At the PET-MAD-S 1.6 (machine-learned potential) level, Ga7Al [Fm-3m] shows a formation energy of 0.1 eV per atom.
According to HISS, Ba4Zr3O10 [I4/mmm] has a bulk modulus of 147 GPa.
At the PET-OMat-S (machine-learned potential) level, scheelite-type barium tungstate [I41/a, tetragonal] shows a volume of 18 Å³ per atom.
According to r²SCAN+D4, In5P4Sb [Imm2] has an electron effective mass of 0.05 electron masses.
According to PBEsol, CuAu-ordered copper aluminum disulfide (remark: doubtful: two programs disagree under PBEsol) has a lattice thermal conductivity along the c axis at 300 K of 9.350 W/(m K).
At the EAM (force field) level, MgZr2Au3 [P4/mmm, tetragonal] (remark: doubtful: it relaxed to a cell whose proportions differ from the given one's by over 8%) shows a volume of 21 Å³ per atom.
According to HSE06, SrPtSb [P63/mmc, hexagonal] has a density of states within about 0.2 eV of the Fermi level of 0.595 states/eV per atom.
At the r²SCAN0+SOC level, Na2WO2F4 [C2/m, monoclinic] shows a calculated band gap of 5.4 eV.
According to r²SCAN, YPd2Al [R-3m, rhombohedral] has a density of states within about 0.2 eV of the Fermi level of 0.502 states/eV per atom, a mean Fermi velocity of 6.428 10⁵ m/s, a Drude plasma energy (mean over directions) of 6.288 eV, a Drude plasma energy (in the basal plane) of 6.965 eV, a Drude plasma energy (along c) of 4.645 eV and a resistivity times mean free path, ρλ (mean over directions) of 9.817 10⁻¹⁶ Ω m².
According to HSE06, Mg2Zn2SeTe3 [P-4m2, tetragonal] has a volume of 30 Å³ per atom.
According to PBEsol, Mg2Zn3O5 [I4/mmm, tetragonal] ((001) in-plane biaxial strain of +3%) has a calculated smallest direct gap of 2.471 eV. Experimentally, Zn0.6Mg0.4O (alloy, wurtzite, P63mc) has an optical gap of 4.35 eV (film, 298 K, direct-gap plot, excitonic edge, barrier layer, optical transmittance).
At the PBEsol level, Ba2AgAuSb2 [Pc, monoclinic] ([100] axis strained uniaxially by +0.5%) shows a volume of 30 Å³ per atom.
At the r²SCAN level, ZrMo4VN6 [R3, rhombohedral] (fixed ZrNb4VN6 cell) shows a density of states within about 0.4 eV of the Fermi level of 0.616 states/eV per atom.
At the PBEsol level, titanium orthosilicate [P63mc, hexagonal] shows a volume of 21 Å³ per atom.
At the PET-OMat-S (machine-learned potential) level, LaCo2NiCu2 [Cccm] shows a shear modulus (Hill average) of 48.01 GPa, a Young's modulus (Hill average) of 126.7 GPa, a highest zone-centre vibration of the computed cell of 283.7 cm⁻¹, an energy of mixing from LaNi3Cu2 and LaCo3Cu2 in the P6/mmm structure of 22.50 meV/atom, a Poisson's ratio (Hill average) of 0.319 and a longitudinal speed of sound in a polycrystal of 4.681 km/s.
At the WC level, theta-MnN [I4/mmm] (+3% uniaxial strain along [110]) shows a magnetic moment of 0.0 μB per atom.
According to PET-OMAD-S (machine-learned potential), palladium diselenide [Pa-3, cubic] (pressurized to 16 GPa) has a lowest optical phonon at the zone centre (negative if imaginary) of 50.06 cm⁻¹.
According to r²SCAN+SOC, Ru2N [Pnnm, orthorhombic] has a formation energy of 0.4 eV per atom.
At the PET-OMAD-S (machine-learned potential) level, Zr4RhGe [I422, tetragonal] shows a lowest optical phonon at the zone centre (negative if imaginary) of 92.27 cm⁻¹.
At the PBEsol level, Cs2TlInCl4 [P2/m, monoclinic] (fixed Cs2TlInBr4 cell) shows a lowest optical phonon at the zone centre (negative if imaginary) of -40.62 cm⁻¹.
According to AM05, LaAlGa2O6 [R-3] has a hole mass (harmonic mean over directions) of 1.628 m_e.
At the GAM level, SnPbSi4C2Ge4 [Cm, monoclinic] (remark: doubtful: it includes the strain energy of another functional's geometry) shows an energy of mixing from SnSi2CGe2 and PbSi2CGe2 in the P3m1 structure of -1.989 meV/atom.
According to r²SCAN+D3(BJ), SiGeSe4O12 [P-1] has a static dielectric constant of 7.
At the r²SCAN level, MgHfSe3 [R-3, rhombohedral] shows a lowest optical phonon at the zone centre (negative if imaginary) of 62.61 cm⁻¹, a mean electronic relative permittivity of 8.035, a long-wavelength refractive index (mean over directions) of 2.834 and a birefringence (extraordinary less ordinary index) of -0.134.
At the MS-PBEl level, Cd3ZnS2Se2 [R3m, rhombohedral] shows a formation energy of -0.6 eV per atom.
At the MACE-MPA-0 (machine-learned potential) level, FeMo2Mn [F-43m, cubic] shows a shear modulus (Hill average) of 83.03 GPa, a Young's modulus (Hill average) of 218.2 GPa, an elastic constant C11 of 279.3 GPa, an elastic constant C12 of 153.2 GPa, an elastic constant C44 of 99.82 GPa and a Poisson's ratio (Hill average) of 0.314.
According to SevenNet-l3i5 (machine-learned potential), YAgO [P4/nmm] (remark: without LO-TO splitting) has a highest zone-center phonon of 468 cm⁻¹.
At the r²SCAN level, infinite-layer CaCuO2 ((110) in-plane biaxial strain of -1.6%) shows a density of states within about 0.2 eV of the Fermi level of 0.171 states/eV per atom, a mean Fermi velocity of 6.827 10⁵ m/s, a Drude plasma energy (mean over directions) of 4.420 eV, a resistivity times mean free path, ρλ (mean over directions) of 18.05 10⁻¹⁶ Ω m², an energy relative to the unstrained cell of 5.509 meV/atom and a mean in-plane stress, positive in tension of -4.901 GPa.
At the B1WC level, Mg3HgSe2Te2 [R3m, rhombohedral] shows a volume of 30 Å³ per atom.
According to ωB97X, K2TlTaSe4 [I-42m] (-3.6% biaxial strain in the (001) plane, other dimensions held) has a calculated band gap of 7.3 eV.
At the HSE06+BSE level, ilmenite-type lithium niobate ([1-100]–[11-20] shear strain: +1.5%) shows a binding energy of the lowest direct exciton of 0.971 eV, an energy of the lowest bright exciton of 4.613 eV and a refractive index at 589 nm with excitons of 2.197. When unstrained LiNbO3 (R3c) is measured, the refractive index is 2.3 (at 515 nm).
At the PBEsol level, Sr2PtRh3 [R-3m, rhombohedral] shows a formation energy of -0.4 eV per atom.